Simulation summary

Task: estimate the DD-r2SCAN result for the hydrogen–silicon complex ($\mathrm{H_{i}}$–$\mathrm{Si_{Al}}$) in alpha-Al$_{2}$O$_{3}$ (μ$_{tot}$(q = 0) = 0 μB, μ$_{tot}$(q = -1) = 1 μB).
Answer: E(0/1−) - E$_{VBM}$ 7.48 eV and E$_{CBM}$ - E(0/1−) 2.67 eV

Task: estimate the HSE06 hybrid DFT result for interstitial H near the interface of HfO2 on Ge(001) (0.2 Å into the amorphous HfO2 from interface 1, the upper (001) face of Ge against HfO2, bonded to 1 O at charge +1, bonded to 1 O at charge -1) (remark: one site in one model; the H stays a proton, with its electrons on the stack's own atoms).
Answer: spin-only total magnetic moment of the supercell, charge state -1 0.00 μ_B, shortest interatomic distance from the H atom to a bonded neighbour, O, charge state -1 0.966 Å and net atomic charge on the H atom from IAO population analysis, charge state -1 0.39 e

Task: estimate the binary-encounter-Bethe (BEB) theory on G0W0 levels//ωB97X-D3(BJ) result for gaseous GeMe3(NH2) (name: aminotrimethylgermane) (remark: not checked against measurements).
Answer: total electron impact ionisation cross-section at 10 eV 0.0889 Å², total electron impact ionisation cross-section at 12 eV 0.655 Å², total electron impact ionisation cross-section at 15 eV 2.28 Å², total electron impact ionisation cross-section at 20 eV 6.15 Å², total electron impact ionisation cross-section at 30 eV 11.5 Å² and total electron impact ionisation cross-section at 50 eV 15.6 Å²

Q: What does r2SCAN-D4//ωB97X-D3(BJ) give for an intermediate of the gas-phase ligand exchange WOF4 + Al(N(CH3)2)3 → WO(N(CH3)2)F3 + Al(N(CH3)2)2F (spin singlet, original and newly formed bonds coexisting) (remark: not checked against measurements)?
A: The enthalpy relative to the separated reactants at 298 K is -178.1 kJ/mol.

Task: estimate the result of a collision-limit estimate on CCSD(T)//PBE0-D3(BJ) for the gas-phase reaction CrBr4 → CrBr3 + Br (remark: not checked against measurements; the program warned about an electronic state).
Answer: maximum possible log10 k∞ at 200 °C, k∞ in s⁻¹ -2.8, maximum possible log10 k∞ at 300 °C, k∞ in s⁻¹ 0.7 and maximum possible log10 k∞ at 400 °C, k∞ in s⁻¹ 3.2

Task: estimate the r2SCAN meta-GGA result for the copper–magnesium complex ($\mathrm{Cu_{i}}$–$\mathrm{Mg_{Hf}}$) in monoclinic HfO$_{2}$ (charge state +1).
Answer: Bader effective charge of an individual Hf atom at a distance of 4.3 Å from the defect center 2.67 e, Bader effective charge of an individual O atom at a distance of 5.4 Å from the defect center -1.35 e and Bader effective charge of an individual O atom at a distance of 5.7 Å from the defect center -1.34 e

Task: estimate the PBEsol on HSE06 geometries result for the magnesium–copper complex ($\mathrm{Mg_{Zn}}$–$\mathrm{Cu_{Zn}}$) in ZnO (charge 0, spin 1/2, about C1 symmetry, nucleus: O with 3 Zn at 1.96 Å and 1 Cu at 2.04 Å, 2.04 Å from the atom with the most spin).
Answer: ¹⁷O isotropic hyperfine coupling constant 2.18 MHz, axial component of the ¹⁷O hyperfine tensor, (A∥ − A$_{iso}$)/2 -4.39 MHz, ¹⁷O NQCC 1.07 MHz and spin density integrated over the atom's Voronoi cell 0.028 electrons

Q: What does r2SCAN+rVV10 give for one Kr atom in hydrogenated amorphous silicon, with 10% H (modelled as H12Si108) (at one cell's lowest site, centred 2.83 Å from the nearest atom of the undisturbed glass, closest contact Kr to Si 3.01 Å, at rest) (remark: a learned potential made the glass)?
A: The QTAIM charge of Kr is -0.06 e, the Δr$_{max}$ of the host atoms is 0.19 Å and the strain energy of the glass network is 0.19 eV.

Task: estimate the ωB97M-V/SMD//B3LYP-D4 result for the first transition state in the aqueous cleavage of the Si-O bond of Si(OH)3-OSi(CH3)3 (a cluster model of a silylated oxide or low-k film) by HF with H3O⁺ (3 further explicit waters, etchant at 1 mol/L, its parts already together, associative path; at this point: Si-F forms and 3 H transfers).
Answer: Si(central)–O(leaving) Wiberg index 0.74, IAO charge on the central Si atom 1.91 e, leaving-oxygen IAO charge -1.00 e and WBI(Si–F, forming) 0.22

Q: What does HSE06 on r2SCAN geometries give for an O atom (bonded to 1 In and 2 Ga; 3.48 Å from the defect) at interstitial H (charge -1; as a hydroxyl; nearest metals Ga at 2.3 Å, Ga at 2.4 Å, Ga at 2.6 Å, Ga at 2.7 Å and Ga at 2.8 Å) in amorphous In-Ga-Zn oxide (In:Ga:Zn = 1:4:1) (remark: such values missed their lab check; a learned potential made the glass; metals trap two of the electrons, and in HSE06 such forms are almost never as stable as charge +1; includes a lasting rearrangement of the glass)?
A: The C_Q(¹⁷O) is 6.95 MHz.

Task: estimate the r2SCAN meta-GGA result for interstitial oxygen diffusion in Nb$_{4}$N$_{3}$ in I4/mmm (in its equilibrium configuration O kicks out a host N atom and occupies its site) (remark: not checked against measurements; the lowest interstitial has a host atom off its site, which may take a high barrier to reach; in the undisturbed crystal it would dissolve less, bind to vacancies more strongly and perhaps move faster; a lower path may have been missed; reaching this path from the most stable site may cost more).
Answer: migration energy E$_{m}$ within the (001) plane excluding ZPE 3.35 eV and ZPE-corrected diffusion barrier in the (001) plane 3.34 eV

Task: estimate the PBEsol on HSE06 geometries result for the vacancy–hafnium complex ($\mathrm{Vac_{O}}$–$\mathrm{Hf_{La}}$) in hexagonal La$_{2}$O$_{3}$ in P$\bar{3}$m1 (charge -3, spin 1, on the O site with 4 La at a mean 2.39 Å, about Cs symmetry, nucleus: O with 4 La at 2.35 to 2.48 Å, 5.91 Å from the atom with the most spin) (remark: the ground state is unsure).
Answer: ¹⁷O isotropic hyperfine coupling constant -2.79 MHz, axial component of the ¹⁷O hyperfine tensor, (A∥ − A$_{iso}$)/2 -0.22 MHz, ¹⁷O NQCC -0.73 MHz and spin density integrated over the atom's Voronoi cell 0.005 electrons

Q: What does LAK on r2SCAN geometries give for a Zn atom (bonded to 4 O; 3.18 Å from the defect) at interstitial H (charge -1; as H on metal; nearest metals Zn at 1.7 Å, In at 1.9 Å, Zn at 2.7 Å, Zn at 2.8 Å and Zn at 3.0 Å) in amorphous oxide of In and Zn in the atomic ratio 1:5 (remark: such values missed their lab check; a learned potential made the glass; usually not the lowest form at this charge; includes a lasting rearrangement of the glass)?
A: The QCC C_Q for Zn-67 is 31.4 MHz.

Task: estimate the LDA on PBEsol geometries result for a random distribution of Ti on the Sc sublattice of Al$_{3}$Sc in Pm$\bar{3}$m (12% of Sc sites, equivalent to 2.9 per 100 total lattice sites).
Answer: N(E$_{F}$) 0.33 states/(eV atom)

Q: What does transition-state theory with Eckart tunneling on ωB97M-V//ωB97X-D3(BJ) give for the reaction WOCl$_{4}$(g) + Si$_{2}$Cl$_{6}$(g) → WO(SiCl$_{3}$)Cl$_{3}$(g) + SiCl$_{4}$(g) (remark: not checked against measurements)?
A: The common logarithm of the limiting high-pressure reaction probability per collision at 100 °C is -34.1, the common logarithm of the limiting high-pressure reaction probability per collision at 200 °C is -28.2, the common logarithm of the limiting high-pressure reaction probability per collision at 300 °C is -24.4 and the common logarithm of the limiting high-pressure reaction probability per collision at 400 °C is -21.7.

Q: What does r2SCAN meta-GGA give for the beryllium–boron complex ($\mathrm{Be_{C}}$–$\mathrm{B_{C}}$) in C in Fd$\bar{3}$m (lowest-energy configuration for each charge state) (remark: the pair may not be bound)?
A: The lowest principal value of the elastic dipole tensor for q = -2, E$_{F}$ = E$_{VBM}$ (positive = expansive) is 10.0 eV, the middle principal elastic dipole moment at charge -2, Fermi level at VBM (sign convention: positive expands the crystal) is 19.9 eV and the largest principal elastic dipole component, q = -2, Fermi level referenced to and set at the VBM (positive sign for lattice dilation) is 19.9 eV.

Task: estimate the LDA on r2SCAN+rVV10 geometries result for a substrate-free ultrathin film of anatase-type TiO$_{2}$ (parent space group I41/amd, (101) orientation, 6 cation layers) ((2×1) slab cell, clean, 2 Lu-for-Ti substitution and 1 V_O per 39 Å² surface unit cell, dopants in the surface cation plane) (remark: not checked against measurements).
Answer: solution energy (taking up bixbyite Lu2O3 and giving off rutile TiO2) 0.979 eV per Lu and change in E$_{vac}$(dopant side) − E$_{vac}$(far side) due to doping -1.01 eV

Q: What does r2SCAN+rVV10 give for a free-standing (100) film of 6 cation layers cut from polar orthorhombic (Pca21) HfO2 (polar axis c, 1×2 cell, bare, doped with 1 Mg for Hf and 1 O vacancy per 51 Å² cell, dopants in the second cation layer) (remark: not checked against measurements)?
A: The average bond-vector change from doping in cation layer 1, counting from the doped side is 0.61 Å, the average bond-vector change from doping in cation layer 2, counting from the doped side is 0.58 Å, the average bond-vector change from doping in cation layer 3, counting from the doped side is 0.17 Å, the average bond-vector change from doping in cation layer 4, counting from the doped side is 0.06 Å, the average bond-vector change from doping in cation layer 5, counting from the doped side is 0.04 Å and the average bond-vector change from doping in cation layer 6, counting from the doped side is 0.02 Å.

Q: What does ωB97M-V/C-PCM//B3LYP-D4 give for the aqueous cleavage of the Sn-O bond of Sn(OH)-OSnOH (a cluster model of SnO) by F⁻ (3 further explicit waters, etchant at 1 mol/L, a path on which the metal first binds the new group) (remark: this method missed its lab check; includes the metal's uptake of water; the metal may hold too few waters; forms with a further bridge, which can be much lower, were left out)?
A: The G(reactant complex) − G(separated reactants) at 25 °C is -76.4 kJ/mol, the ΔG‡(TS1) vs. separated reactants (Sn–F formation, 25 °C) is -58.8 kJ/mol, the Gibbs free energy change from the separated reactants to the bond-intact intermediate bearing a new non-water ligand on the metal center at 25 °C is -102.7 kJ/mol, the Gibbs free energy of TS2 (Sn–O bond cleavage) relative to the separated reactants at 25 °C is -81.2 kJ/mol and the Gibbs energy ΔG of the post-reactive complex relative to the reactants at infinite separation (25 °C) is -80.9 kJ/mol.

Task: estimate the B3LYP-D4/C-PCM result for intermediate II of the aqueous-phase acid hydrolysis of Si–N in SiF$_{3}$–NHBH$_{2}$ (SiBN cluster) with H$_{3}$O⁺ (3 further explicit waters, etchant at 1 mol/L, associative path; at this point: adduct).
Answer: length of the Si–N bond to the leaving group 1.776 Å

Task: estimate the harmonic transition-state theory on r2SCAN+rVV10//rev-vdW-DF2 result for the reaction RuCp(CO)2* → Ru(CO)2* + (Cp)* on Ru(10-15) (remark: the same calculation in rev-vdW-DF2 missed its lab check on barriers; an adsorbate's ring lies on the surface, and has nearly left its metal).
Answer: decadic logarithm of the forward rate coefficient in s⁻¹ at 200 °C 8.2, decadic logarithm of the forward rate coefficient in s⁻¹ at 300 °C 8.9 and decadic logarithm of the forward rate coefficient in s⁻¹ at 400 °C 9.5

Task: estimate the DD-r2SCAN result for a substitutional iridium impurity at the aluminum site in AlN (μ$_{tot}$(q = 0) = 2 μB, μ$_{tot}$(q = -1) = 3 μB) (remark: such barriers missed their lab check, and real ones can be far lower).
Answer: ΔE$_{b}$ for electron capture, q = 0 (classical, from potential energy curves along the configuration coordinate) 1.07 eV, Marcus barrier for conduction-band electron capture by the 0 charge state 1.15 eV and Marcus-theory energy barrier to hole capture, initial charge -1 1.69 eV

Q: What does transition-state theory on r2SCAN+rVV10 give for a single Pd adatom on W(100) (remark: this method missed its lab check on barriers; the slab's magnetism may be an artefact)?
A: The k$_{hop}$,2 per path, second-easiest direction (T = 25 °C) is 0.018 s⁻¹, the k$_{hop}$,2 per path, second-easiest direction (T = 100 °C) is 12 s⁻¹, the k$_{hop}$,2 per path, second-easiest direction (T = 250 °C) is 19000 s⁻¹ and the k$_{hop}$,2 per path, second-easiest direction (T = 400 °C) is 1.2e+06 s⁻¹.

Task: estimate the r2SCAN meta-GGA result for zirconium diffusion by exchange with a vacancy in TaSi$_{2}$ in P6$_{2}$22 (Ta-site substitutional–vacancy pair, vacancy also on the Ta site) (remark: this method missed its lab check; an upper bound).
Answer: activation energy of diffusion at a fixed vacancy concentration 5.67 eV

Task: estimate the rev-vdW-DF2 result for CH$_{3}$CHOH on CO-precovered Ir(111) (7.8 CO/nm²) (surface cell area 1.03 nm²) (remark: the layer rearranges into a higher form than its reference, and a lower one may exist).
Answer: shortest C-Ir distance (adsorbate C, surface Ir) 2.12 Å, shortest O-Ir distance (adsorbate O, surface Ir) 2.23 Å, max. C-H bond length (adsorbate) 1.10 Å, length of the C–C bond in the adsorbed state 1.51 Å, adsorbate C–O bond length 1.49 Å and adsorbate O–H bond length 0.98 Å

Q: What does r2SCAN+rVV10 + spin-orbit coupling give for Pb substituting for N in free-standing single-layer h-BN (remark: the conduction band edge is a weakly bound state; such values missed their lab check)?
A: The E$_{CBM}$ - E(2+/1+) is 6.94 eV, the E$_{CBM}$ - E(1+/0) is 4.05 eV and the E$_{CBM}$ - E(0/1−) is 1.67 eV.

Task: estimate the PBEsol ΔSCF on r2SCAN+rVV10 geometries result for a Cl atom (bonded to Si, and to Ti of the surface) of intact adsorbed SiMe3Cl on bare anatase TiO2(101) (coverage 0.86 per nm²) (remark: its lab check passed, but had no case like this; at best metastable, as a reacted form is lower).
Answer: Cl 2p3/2 core-level binding energy (CLBE, from the surface's pre-adsorption vacuum level, aligned to one measured peak) 205.09 eV

Q: What does r2SCAN meta-GGA give for an O atom (bonded to 2 In and 2 Zn; 3.89 Å from the defect) at an O vacancy (charge +2; the missing O was bonded to 4 In; nearest metals In at 2.4 Å, In at 2.4 Å, In at 2.7 Å, In at 2.9 Å and Zn at 3.6 Å) in amorphous oxide of In and Zn in the atomic ratio 2:1 (remark: such values missed their lab check; a learned potential made the glass)?
A: The C_Q(¹⁷O) is -2.33 MHz and the asymmetry parameter η of the electric field gradient tensor is 0.44.

Q: What does ωB97M-V//r2SCAN+rVV10 with a CCSD(T) cluster correction give for the etch step (*O)SiF3 + HF(g) + NH3(g) → *OH + NH3(g) + SiF4(g) (HF breaking the last Si-O back bond, with NH3 as the proton's relay; once the site has reacted with 1 HF) on amorphous SiO$_{2}$ with an OH coverage of 4.1 nm⁻² (initial bond lengths at one Si site: Si–F 1.56, 1.57, 1.57 Å, Si–O 1.59 Å, cell area 1.45 nm²) (remark: r2SCAN+rVV10 missed its lab check on barriers; a barrierless path may exist; a better way to the gas may need less; a higher saddle may lie on the way; one patch of a glass that a learned potential made; one site of one small amorphous model; the saddle covers only a later part of the step; the surface is metastable, as it has a lower form)?
A: The overall barrier including desorption (largest rise from any state to a later one) is 1.43 eV.

Q: What does ωB97M-V//ωB97X-D3(BJ) give for the product complex of the gas-phase ligand exchange Ni(acac)2 + AlH(CH3)2 → NiH(acac) + Al(acac)(CH3)2 (triplet; acac: acetylacetonate) (remark: not checked against measurements; a ground state's spin is unsure)?
A: The enthalpy relative to the separated reactants at 298 K is -162.6 kJ/mol.

Q: What does PBEsol ΔSCF on r2SCAN+rVV10 geometries give for a surface Si atom (bonded to 3 C, and to F of the adsorbate; level with the adsorbate-free surface's top heavy atom) beside reacted HF (split into F (on Si) and H (on C)) on bare (11$\bar{2}$0) face of 4H-SiC (at a coverage of 0.93/nm²) (remark: other products may be lower)?
A: The Si 2p3/2 core-level binding energy (CLBE, from the surface's pre-adsorption vacuum level, aligned to one measured peak) is 105.95 eV and the Si 2p3/2 binding energy shift relative to the substrate peak is 0.38 eV.

Q: What does ωB97M-V//ωB97X-D3(BJ) give for the gas-phase dissociative ionization e⁻ + As(NMe2)3 → As(NMe2)2 + NMe2⁺ (rearranged) + 2 e⁻ (remark: not checked against measurements)?
A: The 0 K thermochemical threshold energy is 8.19 eV.